Computed values

Calculations on the C<sub>O</sub>–Cu<sub>i</sub> complex in m-HfO<sub>2</sub> (charge -1, at a 4-fold site of O, C1 symmetry) with RPBE at r2SCAN's lattice yield a C-Cu bond distance at the defect site of 1.921 Å.